Calculated properties

Task: estimate the MACE-MPA-0 (machine-learned potential) result for BaCaCu8Sb4 (space group C2/m).
Answer: Voigt–Reuss–Hill shear modulus 17.15 GPa, polycrystalline Young's modulus (Hill) 46.15 GPa, Poisson's ratio (Hill) 0.345, vL (polycrystal) 3.276 km s⁻¹, speed of sound (shear waves, polycrystal) 1.593 km s⁻¹ and Debye temperature (elastic) 194.5 K

Q: What does PET-OMat-S (machine-learned potential) give for Ga5CoFe4 (space group #123)?
A: The Voigt–Reuss–Hill shear modulus is 63.16 GPa, the polycrystalline Young's modulus (Hill) is 168.6 GPa, the second-order elastic constant C11 is 213.0 GPa, the second-order elastic constant C12 is 153.2 GPa, the second-order elastic constant C13 is 145.0 GPa and the second-order elastic constant C33 is 216.6 GPa.

Q: What does DFT (PBEsol) give for Pt8Ti (space group #139) (-0.5% uniaxial strain along [001])?
A: The D(E) averaged from about 0.2 eV below to about 0.2 eV above EF is 0.908 states/eV per atom, the strain energy per atom is 0.220 meV/atom and the uniaxial stress (tension positive) is -0.919 GPa.

Q: What does N12 give for Au2CuAgIn4Te8 (space group Amm2) (+3% biaxial strain in the (001) plane)?
A: The average volume per atom is 32.9 Å3/atom.